Calculated properties

ordered In0.5Ga0.5Sb(11-20) surface [P3m1, #156], 4.5-Å-thick slab by vdW-DF-cx (remark: doubtful: it includes the strain energy of another functional's geometry) -> surface formation energy 0.44 J/m2
α-iron(001) surface, 9.9-Å-thick slab by LDA (remark: doubtful: it includes the strain energy of another functional's geometry) -> surface formation energy 3.40 J/m2 [experiment: Fe (δ, Im-3m): mean surface energy = 1.91 J/m² (at melting point, in argon, zero creep)]
antifluorite sodium selenide(110) surface, 19.4-Å-thick slab by PBEsol -> surface formation energy 0.37 J/m2
SiGeO4 [Cmmm], (010) surface, 9.3 Å film by LAK (remark: doubtful: it includes the strain energy of another functional's geometry) -> surface formation energy 1.35 J/m2